Computed values

compound	system	functional	remark	result
SiBr2Cl2 adsorbed on Si-terminated t-WSi2(112)	-	rev-vdW-DF2	-	zero-point energy change on adsorption 0.02 eV; net Bader charge on the adsorbate -0.04 e; work function change on adsorption (one adsorbate per 1.24 nm²) -0.05 eV; highest harmonic wavenumber of the adsorbate 577 cm-1
Ca adatom on free-standing tetravacancy graphene (missing one C and its 3 nearest neighbours)	-	RPBE on r2SCAN+rVV10 geometries	not checked against measurements; leaving the opening costs more	barrier to pass through the sheet from where it lands 1.06 eV
bare buckled-dimer Si(100)-p(2×2) surface	band of the rock of CH3 bonded to Si (mixed with the antisymmetric Si-C stretch of CH3 bonded to Si; the 3rd highest in wavenumber of 3 such; 3 modes per cell) at the reacting site after the step SiMe3Cl → SiMe3* + Cl*, cell area 1.2 nm²	r2SCAN+rVV10	the product may have lower forms	share of the named motion in the band 70 %
gaseous CHF2I	name: difluoroiodomethane	ωB97M-V//ωB97X-D3(BJ)	-	vertical ionization energy 10.10 eV; adiabatic ionization energy 9.84 eV
bare W(110) surface	inhibitor layer of butanethiol (bound by BuSH → C4H9* + S* + ½ H2), 1.48 nm² supercell	RPBE//r2SCAN+rVV10	r2SCAN+rVV10 missed its lab check on layers' densities and losses; the first product reacted further; this form may be reached only by further steps	saturation coverage (until sites run out or further molecules gain over 1.5 eV less than the first) 2.7 molecules per nm²
P42/nmc ZrO2 containing 12.5 cation% La, 6.25 cation% Ti and compensating vacancies on 3.12% of O sites	zero stress, one Zr26La4Ti2O62 special quasirandom structure (SQS)	DFT (PBEsol)	the same calculation in r2SCAN+rVV10 missed its lab check; the tetragonal cell is distorted, and is tetragonal only on average	mean static permittivity (at fixed strain) 36.7; lowest principal static permittivity (at fixed strain) 31.2; middle principal static permittivity (at fixed strain) 34.9; highest principal static permittivity (at fixed strain) 44.2
Si-O bond breaking by OH⁻(aq) in SiO2 modeled as a Si(OH)2F-OSiH3 cluster	associative pathway, 2 additional explicit waters, etchant concentration 1 mol/L	PBE0-D3(BJ)/SMD//B3LYP-D4	this method missed its lab check	Gibbs energy barrier at 25 °C (largest rise from the reactants or any minimum reached first) 59.3 kJ/mol; log10 of the Eyring rate per bond in s⁻¹ (25 °C, 1 mol/L of etchant) 2.4
the gas-phase addition WOF4 + H2O → W(OH)2F4	-	ωB97X-D3(BJ)	-	reaction entropy at 298 K and 1 bar -128.1 J/(mol K); zero-point contribution to the reaction enthalpy 5.2 kJ/mol
pair of neutral Fe and Se atoms in vacuum	interaction energy as a fraction of the bare internuclear repulsion, lowest state identified	scalar-relativistic r2SCAN	not checked against measurements	screening function (0.25 Å apart) 0.181; screening function (0.3 Å apart) 0.142; screening function (0.35 Å apart) 0.113; screening function (0.4 Å apart) 0.0871; screening function (0.45 Å apart) 0.0685; screening function (0.5 Å apart) 0.0550
an isolated pair of neutral F atoms	lowest electronic state found, spin-unrestricted	scalar-relativistic r2SCAN	-	expectation value of S² (0.07 Å apart) 0.00; expectation value of S² (0.1 Å apart) 0.00; expectation value of S² (0.125 Å apart) 0.00; expectation value of S² (0.15 Å apart) 0.00; expectation value of S² (0.2 Å apart) 2.02; expectation value of S² (0.25 Å apart) 2.02
Si3Ge:Bi (P-4m2, [Bi] = 2.5×10²⁰ cm⁻³, 0.694% of Si sites)	ordered alloy, periodic array of neutral dopants, site beside 2 Si and 2 Ge, at the undoped r2SCAN lattice, site symmetry mm2, no spin-orbit coupling	TASK on r2SCAN geometries	the same calculation in HSE06 missed its lab check; another form is close in energy, and other methods may prefer it; the sampled k-points may miss some valleys	Fermi level above the valence band edge 1.031 eV; optical effective mass of the electrons 0.456 m_e; unscreened plasma energy 0.871 eV
Ca-Ti codoped zincblende AlN with 25% and 25% of the cations replaced, respectively	zero stress, one Al24Ca12Ti12N48 special quasirandom structure (SQS)	r2SCAN+rVV10	-	mean Bader charge of Al 2.47 e; mean Bader charge of Ti 2.00 e; mean Bader charge of Ca 1.43 e; mean Bader charge of N -2.09 e
one Zr atom on free-standing pristine monolayer 1H-NbS2	-	r2SCAN+rVV10 on rev-vdW-DF2 geometries	not checked against measurements; noisy, as this method makes the sheet falsely magnetic	barrier to pass through the sheet from where it lands 3.64 eV
bare Ru(0001) surface	band of the antisymmetric Ru-O stretch of O bonded to C and three Ru (mixed with the skeletal bend at Ru bonded to O and 9 Ru; 2 modes per cell) at the reacting site before the step OMe* + H* → MeOH (earlier: MeOH dissociates at a bond to H), cell area 1.0 nm²	rev-vdW-DF2	not checked against measurements	infrared intensity (per cell, field normal to the surface) 0.4 km/mol
single V atom on suspended h-BN monolayer with a tetravacancy centred on one N whose 6 edge atoms are each terminated by one H	-	rev-vdW-DF2 on r2SCAN+rVV10 geometries	not checked against measurements	barrier to pass through the sheet from where it lands 0.90 eV
otherwise H-covered Si(001)-2×1	reaction SiH2Cl2(g) → SiH2Cl* + Cl* (dissociative adsorption; SiH2Cl goes to the Si atom and Cl to the Ga atom) at the two atoms of one dimer (bare Si and bare Ga), 2.36 nm² cell	HSE06-D3(BJ)//r2SCAN+rVV10 with a ωB97M-V cluster correction	r2SCAN+rVV10 missed its lab check on barriers	activation barrier (from the adsorbed state) 0.59 eV; transition-state energy (relative to the separated reactants) 0.06 eV; reverse barrier 1.09 eV; overall barrier (largest rise from any state to a later one) 0.59 eV
bare Pt(111) surface	reaction MoCl5 → MoCl4* + Cl* at a full inhibitor layer of trimethoxy(propyl)silane (bound by Si(nPr)(OMe)3 → SiC6H15O3* + ½ H2; 1.8 per nm²), 1.67 nm² supercell	rev-vdW-DF2//r2SCAN+rVV10	not checked against measurements; its electronic state is in doubt; the inhibitors move aside, over an unknown barrier; the top may be a constrained point on the way into the layer	transition-state energy (relative to the separated reactants) -0.73 eV; shift of the transition-state energy by the inhibitor (inhibited less uninhibited surface, each at its best site) 1.63 eV
gas-phase dissociation HfF(NMe2)3⁺ → HfF(NMe2)2⁺ + NMe2	-	ωB97M-V//ωB97X-D3(BJ)	not checked against measurements	dissociation energy at 0 K 2.74 eV
C-substituted Pca2₁ ZrO2, 3.12% of cation sites	zero external stress, one special quasi-random Zr31CO64 cell, domain-wall-free switching with interchange of the spacer and polar layers	DFT (PBEsol)	the same calculation in r2SCAN+rVV10 missed its lab check; real films switch at far lower fields	intrinsic coercive field from the path's steepest slope (forward) 10.0 MV/cm; intrinsic coercive field from the path's steepest slope (backward) 5.0 MV/cm
wurtzite Ga0.75Sc0.25N:O with 6.25% anion-site substitution and 2.08% of cation sites vacant for charge compensation	0 GPa, one Ga35Sc12N45O3 quasirandom supercell, spatially uniform +P to −P switching through P6_3/mmc	HSE06 on r2SCAN+rVV10 geometries	-	calculated band gap (at the transition state) 2.87 eV
amorphous InGaZnO4 with a low mass density of 5.24 g cm⁻³	H on metal at interstitial H (charge -1)	LAK on r2SCAN geometries	such values missed their lab check, which had only other elements; a learned potential made the glass; some sites aren't minima in HSE06; some sites include a lasting rearrangement of the glass; most sites probably have a lower form	size of the quadrupole coupling C_Q of ²H (mean over 32 sites) 0.062 MHz; size of the quadrupole coupling C_Q of ²H (lowest of 32 sites) 0.029 MHz; size of the quadrupole coupling C_Q of ²H (highest of 32 sites) 0.089 MHz; scatter (1σ) of the size of the quadrupole coupling C_Q of ²H (over 32 sites) 0.015 MHz; size of the quadrupole coupling C_Q of ²H (mean over the 6 sites where it's bonded to 1 Ga) 0.075 MHz; size of the quadrupole coupling C_Q of ²H (mean over the 5 sites where it's bonded to 1 In) 0.054 MHz
a-Si3N4 with an areal density of 4.3 per nm² for NH2 and 4.3 per nm² for NH	reaction [CHO2]* + MoO2Cl2 → Cl* + [CHO2]MoO2Cl at a full inhibitor layer of HCOOH (bound by HCOOH + NH2* → CHO2* + NH3; 4.3 per nm²), 1.16 nm² supercell, gas pressure 10 Pa	transition-state theory on HSE06-D3(BJ)//r2SCAN+rVV10	not checked against measurements; from a constrained structure, not a true saddle; its edge-sharing tetrahedra may be unusually reactive; one patch of a glass that a learned potential made; the slab has a lower form; with estimated vibrations	log10 of the net rate per site in s⁻¹, ignoring competing reactions (250 °C) 0.6; log10 of the net rate per site in s⁻¹, ignoring competing reactions (400 °C) 1.4; log10 of the net rate per site in s⁻¹, ignoring competing reactions (550 °C) 1.7
Al2O3(0001) (α phase, clean surface)	N atom (bonded to H and 2 C, and to Al of the surface) of intact adsorbed HNMe2, at a coverage of 0.73/nm²	PBEsol ΔSCF on r2SCAN+rVV10 geometries	-	core-level N 1s binding energy (from the vacuum level of the adsorbate-free surface, calibrated to one measured line) 406.41 eV
first transition state in the aqueous cleavage of the Ge-O bond of Ge(OH)3-OSiH3 (a cluster model of SiGe's oxide) by H2O2 (keeping its O-O bond)	3 further explicit waters, etchant at 1 mol/L, associative path; at this point: Ge-O forms and H transfer	B3LYP-D4/C-PCM	-	Ge-O distance (bond to the leaving group) 1.819 Å; magnitude of the imaginary frequency 440 cm-1; Ge-O distance (forming bond) 2.061 Å; angle between the forming bond and the bond to the leaving group 84 degrees